PBEsol predicts that GaN, layered hexagonal, buckling suppressed by constraint, cation-site dopants Zn (8.33%) and Si (8.33%) (epitaxial constraint: wurtzite-phase (0001), biaxial strain -2%, single quasirandom configuration, Ga40Zn4Si4N48) (remark: not checked against measurements) has an energy relative to the wurtzite film of 614.4 meV per formula unit.
PBEsol gives layered hexagonal (held flat) Al0.67Sc0.33N with Y on 16.7% of the cation sites (clamped to the wurtzite phase's (0001) plane at +1% biaxial strain, one quasi-random Al24Sc16Y8N48 cell) (remark: not checked against measurements) an energy relative to the wurtzite film of 93.3 meV per formula unit.
HSE06 on r²SCAN+rVV10 geometries predicts that AlN, layered hexagonal, buckling suppressed by constraint, cation-site dopants Mg (16.7%) and Ti (16.7%) (epitaxial constraint: wurtzite-phase (0001), biaxial strain -2%, single quasirandom configuration, Al32Mg8Ti8N48) (remark: not checked against measurements) has an energy relative to the wurtzite film of 406.7 meV per formula unit.
r2SCAN gives layered hexagonal (held flat) Al0.75Sc0.25N with Hf on 6.25% of the cation sites and compensating vacancies on 2.08% of the cation sites (clamped to the wurtzite phase's (0001) plane at 0% biaxial strain, one quasi-random Al32Sc12Hf3N48 cell) (remark: not checked against measurements) an energy relative to the wurtzite film of 205.7 meV per formula unit.
r²SCAN+rVV10 gives AlN, layered hexagonal, buckling suppressed by constraint, cation-site dopants Zn (16.7%) and Hf (16.7%) (epitaxial constraint: wurtzite-phase (0001), biaxial strain +3%, single quasirandom configuration, Al32Zn8Hf8N48) (remark: not checked against measurements) an energy relative to the wurtzite film of 146.7 meV per formula unit.
PBEsol predicts that AlN, layered hexagonal, buckling suppressed by constraint, cation-site dopants Zn (16.7%) and Si (16.7%) (epitaxial constraint: wurtzite-phase (0001), biaxial strain -3%, single quasirandom configuration, Al32Zn8Si8N48) (remark: not checked against measurements) has an energy relative to the wurtzite film of 657.3 meV per formula unit.
HSE06 on r²SCAN+rVV10 geometries predicts that GaN, layered hexagonal, buckling suppressed by constraint, cation-site dopants Ca (8.33%) and Zr (8.33%) (epitaxial constraint: wurtzite-phase (0001), biaxial strain +2%, single quasirandom configuration, Ga40Ca4Zr4N48) (remark: not checked against measurements) has an energy relative to the wurtzite film of 352.6 meV per formula unit.
LDA gives GaN, layered hexagonal, buckling suppressed by constraint, cation-site dopants Ca (16.7%) and Ti (16.7%) (epitaxial constraint: wurtzite-phase (0001), biaxial strain +2%, single quasirandom configuration, Ga32Ca8Ti8N48) (remark: not checked against measurements) an energy relative to the wurtzite film of 265.0 meV per formula unit.
HSE06 on r²SCAN+rVV10 geometries gives planar-constrained hexagonal h-ZnO with 25% of the cations replaced by Cd (epitaxial constraint: wurtzite-phase (0001), biaxial strain 0%, single quasirandom configuration, Zn36Cd12O48) (remark: not checked against measurements) an energy relative to the wurtzite film of 287.2 meV per formula unit.